First-principles data

SiI2CH2CHCH2 adsorbed on Si-terminated NiSi2(111) | r²SCAN+rVV10//rev-vdW-DF2 (remark: the same calculation in rev-vdW-DF2 missed its lab check) | formation energy (against CH4(g), SiH4(g), HI(g) and H2(g)): -0.17 eV
sinoite (disilicon dinitride oxide), Cu replacing Si, charge -1, spin 1, about C1 symmetry, nucleus: N with 2 Si at 1.67 Å and 1 Cu at 1.87 Å, 1.87 Å from the atom with the most spin | r²SCAN on HSE06 geometries | quadrupole coupling eQVzz/h of ¹⁴N: -1.58 MHz | net spin on the atom (in its Voronoi cell): 0.196 electrons
the gas-phase dissociation SnH(OH)3 → SnH(OH)2 + OH | r²SCAN-D4//ωB97X-D3(BJ) (remark: not checked against measurements) | bond dissociation energy at 0 K: 3.71 eV
*CNH2 → *CNH + *H over Mo(321) | rev-vdW-DF2 (remark: not checked against measurements) | reaction energy (each species adsorbed separately): -0.71 eV
amorphous 10:1:1 indium-gallium-zinc oxide, O atom (bonded to 4 In; to 3 In without the defect; 3.73 Å from the defect) at an O vacancy holding one H (charge +1; as H on metal; the missing O was bonded to 3 In; nearest metals In at 1.9 Å, In at 2.2 Å, In at 2.8 Å, In at 3.3 Å and In at 3.6 Å) | LAK on r²SCAN geometries (remark: such values missed their lab check; a learned potential made the glass) | quadrupole coupling C_Q of ¹⁷O: -2.47 MHz
carbon–lanthanum neutral-atom pair in isolation, lowest electronic state found, relative to the separated-atom limit | scalar-relativistic ωB97M-V (remark: not checked against measurements) | interaction energy (0.45 Å apart): 932.7 eV | interaction energy (0.5 Å apart): 688.6 eV | interaction energy (0.6 Å apart): 391.8 eV | interaction energy (0.7 Å apart): 236.7 eV | interaction energy (0.8 Å apart): 148.3 eV | interaction energy (0.9 Å apart): 92.53 eV
gaseous IrS3, name: iridium trisulfide | B2GP-PLYP-D3(BJ)//ωB97X-D3(BJ) (remark: not checked against measurements; the double hybrid and the other functionals disagree) | vertical ionization energy: 7.90 eV
gas-phase DI channel e⁻ + AlH3(NH3) → 2e⁻ + AlH2(NH3)⁺ + H | B2GP-PLYP-D3(BJ)//ωB97X-D3(BJ) (remark: not checked against measurements) | thermochemical threshold energy at 0 K: 9.13 eV
(-111)-oriented monoclinic ZrO2 after surface hydroxylation (4.5 × 10¹⁴ OH/cm² in bridging sites), surface O atom (bonded to H and Zr, and to Cl of the adsorbate; 0.8 Å above the adsorbate-free surface's top heavy atom) beside reacted ClF3 (split into ClF (on O) and 2 × F (on Zr)), θ = 0.75 nm⁻² | r²SCAN ΔSCF on r²SCAN+rVV10 geometries (remark: its lab check passed, but had no case like this; other products may be lower; less sure, as electrons probably drifted into a level that the hole pulls down) | core-level O 1s binding energy (from the vacuum level of the adsorbate-free surface, calibrated to one measured line): 538.41 eV | core-level O 1s binding-energy shift (relative to the substrate's own line): 3.75 eV | final-state (screening) part of the O 1s shift (relative to the substrate's own line): 0.59 eV
V_O+2H complex in a-InGaZnO (In:Ga:Zn = 4:2:3), averaged across sites | DD-PBE0 + transition-state theory with r²SCAN prefactors (remark: a learned potential made the glass; not checked against measurements; in r2SCAN it would probably ionise first at some sites; a larger cell would probably lower r2SCAN's barrier at some sites) | log10 of the lowest-barrier hop's rate per second (charge 0, from two H on metals to one H on metal and a hydroxyl, at 100 °C): 0.7 | log10 of the lowest-barrier hop's rate per second (charge 0, from two H on metals to one H on metal and a hydroxyl, at 250 °C): 4.2 | log10 of the lowest-barrier hop's rate per second (charge 0, from two H on metals to one H on metal and a hydroxyl, at 400 °C): 6.2
scandium-doped ZrO2 in the polar Pca2_1 phase, Sc on 6.25% of cation sites with compensating V_O on 1.56% of O sites, film orientation (111), biaxial strain -3%, alloy model: one Zr30Sc2O63 SQS, domain state: single, tensor axes: 1 = long axis, 3 = P direction from the fluorite reference | r2SCAN meta-GGA (remark: not checked against measurements) | elastic constant C11: 405 GPa | elastic constant C22: 397 GPa | elastic constant C33: 390 GPa | elastic constant C23: 138 GPa | elastic constant C13: 140 GPa | elastic constant C12: 180 GPa
CoSi2(111) (bare, Si-Co-Si termination), N atom (bonded to 2 C and Hf) of intact adsorbed Hf(NMe2)4, θ = 0.91 nm⁻² | RPBE ΔSCF on r²SCAN+rVV10 geometries (remark: its lab check passed, but had no case like this; the hole is probably overscreened in this small cell) | core-level N 1s binding energy (from the Fermi level, calibrated to one measured line): 398.19 eV
interstitial O near the interface of amorphous HfO2 on amorphous In3GaZn2O8, 1.0 Å into the amorphous HfO2 from interface 1, bonded to 1 In + 2 O at charge +2, bonded to 1 Hf + 1 In + 1 Zn at charge -2 | HSE06 hybrid DFT (remark: one site in one model; this method missed its lab check) | effective correlation energy U (charge +1): 1.58 eV | effective correlation energy U (charge 0): 0.88 eV | effective correlation energy U (charge -1): -0.77 eV
amorphous InGaZnO4 surface with an OH density of 6.9 nm⁻², bis(ethylcyclopentadienyl)ruthenium adsorbed, 1.16 nm² of surface per supercell | ωB97M-V//r²SCAN+rVV10 (remark: not checked against measurements; crowded by its periodic images; one patch of a glass that a learned potential made; the slab has a lower form) | molecular adsorption energy (negative if bound): -1.34 eV
gas-phase Mo(CO)5(PH3) fragmentation yielding Mo(CO)5 and PH3 | B2GP-PLYP-D3(BJ)//ωB97X-D3(BJ) (remark: not checked against measurements) | bond dissociation energy at 0 K: 1.63 eV
amorphous In-Ga-Zn oxide (In:Ga:Zn = 3:1:2), In atom (bonded to 5 O; to 6 O without the defect; 3.38 Å from the defect) at interstitial H (charge +1; as a hydroxyl; nearest metals In at 2.4 Å, In at 2.6 Å, In at 2.8 Å, In at 2.9 Å and In at 3.4 Å) | LAK on r²SCAN geometries (remark: such values missed their lab check, which had only other elements; a learned potential made the glass) | quadrupole coupling C_Q of ¹¹⁵In: 203 MHz
the gas-phase dissociative ionization e⁻ + InCl3(NHMe2) → InCl3⁺ + HNMe2 + 2 e⁻ | B2GP-PLYP-D3(BJ)//ωB97X-D3(BJ) (remark: not checked against measurements) | thermochemical threshold energy at 0 K: 12.57 eV
Nb (Im-3m), slip by 1/2[1-11] on (110), under 2% tensile biaxial strain in the plane | r2SCAN meta-GGA | slip vector length: 2.918 Å
nickel monoaluminide (NiAl) (Pm-3m), randomly distributed O interstitials, concentration of 11.8 per 100 host sites, no thermal vibrations, isotropic average | LDA + Kubo-Greenwood on PBEsol geometries (remark: not checked against measurements) | residual resistivity: 121 μΩ cm | residual resistivity per defect concentration: 10 μΩ cm per % of sites
Ga,Nb-codoped polar orthorhombic HfO2 (Pca2₁) with 12.5% Ga and 12.5% Nb on the cation sites, σ = 0, Hf24Ga4Nb4O64 SQS (one configuration), monodomain, direction 1 = longest axis, direction 3 = +P defined from the fluorite structure | DFT (PBEsol) (remark: not checked against measurements) | elastic constant C11: 255 GPa | elastic constant C22: 352 GPa | elastic constant C33: 369 GPa | elastic constant C23: 122 GPa | elastic constant C13: 71 GPa | elastic constant C12: 91 GPa
amorphous 1:1:2 indium-gallium-zinc oxide, O atom (bonded to 2 Ga and 1 Zn; 3.37 Å from the defect) at an O vacancy (charge +2; the missing O was bonded to 2 Ga and 1 Zn; nearest metals Zn at 1.9 Å, Ga at 2.2 Å, Zn at 2.5 Å, Zn at 2.6 Å and Ga at 2.9 Å) | r2SCAN meta-GGA (remark: such values missed their lab check; a learned potential made the glass; includes a lasting rearrangement of the glass) | quadrupole coupling C_Q of ¹⁷O: 5.29 MHz | field-gradient asymmetry η: 0.48
the Σ75 (7-51)[11-2] symmetric tilt grain boundary in CsCl-type RhAl | r2SCAN meta-GGA | radius of the largest interstitial hole, to the nearest nucleus: 2.24 Å
α-cristobalite SiO2(101) surface with 4.9 single silanol groups per nm², Cl atom (in Cl3HOTa; bonded to Ta; Cl-Ta 2.26 Å) of the adsorbed product of the step O-TaCl4* + H2O → O-TaCl3(OH)* + HCl (earlier: TaCl5 binds at O-H and loses Cl as HCl), θ = 0.61 nm⁻² | r²SCAN ΔSCF on r²SCAN+rVV10 geometries (remark: not checked against measurements; the product may have lower forms) | core-level Cl 2p3/2 binding-energy shift (relative to Cl bonded to Ta in gaseous TaCl5, the mean over its unlike such atoms): -0.47 eV | initial-state part of the Cl 2p3/2 shift (relative to Cl bonded to Ta in gaseous TaCl5, the mean over its unlike such atoms): 0.03 eV | final-state (screening) part of the Cl 2p3/2 shift (relative to Cl bonded to Ta in gaseous TaCl5, the mean over its unlike such atoms): -0.50 eV
[Ga(C2O4)(H2O)4]⁺ in aqueous solution, octahedral, singlet, ligand bound by 2 carboxyl O; ligand, in any protonation state: oxalate | B3LYP-D4/C-PCM with no outer waters | O-H bond length of the most positive H: 0.974 Å | zero-point energy: 335.6 kJ/mol | coordination number of Ga: 6